DFT results

| Formula | Space group | Method | Remark | Calculated energy gap [eV] | expt. |
|---|---|---|---|---|---|
| La5Y2Ga7O21 | R3 | G0W0 with spin-orbit coupling | - | 6.0 | - |
| Sn6ZnMg5Sb12 | I-4 | HSE06 | - | 0.6 | - |
| BiSr4AsO | I4mm | HSE06 | - | 1.7 | - |
| TaZrLaSrO4N2 | P21 | HSE06 | - | 3.0 | - |
| ordered Mg0.25Zn0.75Se | I-42m | HSE06 | - | 2.7 | - |
| Ti2LaSrO5N | Pc | HSE06 | - | 2.8 | - |
| Sn2Ba | P-3m1 | HSEsol | - | 0.0 | - |
| Bi3Ir8Sb5Se6S2 | P1 | r²SCAN | - | 1.1 | - |
| In4S3 | C2/m | HSE06 | - | 1.0 | - |
| Sr3Hf2O7 | Cmc21 | HSE06 | - | 5.8 | - |
| ordered CuInSe1.5S0.5 | C2 | DD-RSH-CAM with spin-orbit coupling | - | 1.2 | CuInSe1.5S0.5 (alloy, I-42d): band gap = 1.0 eV (film, spray pyrolysis) |
| Hf3TeSe5 | P31m | HSE06 | - | 1.0 | - |
| MoVLaBaO6 | F-43m | r²SCAN | - | 0.0 | - |
| In3Se4 | P1 | HSE06 | - | 1.1 | In3Se4 (phase not stated): optical gap = 0.55 eV (approximate, self-doped n-type) |
| SrTa2O6 (strontium metatantalate) | Pnma | HSE06 | - | 4.9 | band gap = 4.4 eV (orthorhombic) |
| KOH (potassium hydroxide) | Cmc21 | HSE06 | - | 5.7 | - |
| Ba3Te2O9 | P63/mmc | HSE06 | - | 4.5 | - |
| WCrYO6 | P312 | HSE06 | - | 3.8 | - |
| SnO | P63mc | TASK | - | 2.2 | SnO (P4/nmm): band gap = 0.7 eV (indirect, approximate) |
| Hg2Zn3Se5 | C2 | HSE06 | - | 1.3 | - |
| ordered Mg0.2Cd0.8O | C2/m | HSE06 | - | 1.5 | - |
| ZnY4S3 | I4/mmm | r²SCAN | - | 0.0 | - |
| Be2RuGdB2 | Pbam | HSE06 | - | 0.0 | - |
| Cs2Nd2SeO6TeI4 | Pm | HSE06 | 4f levels left out | 4.4 | - |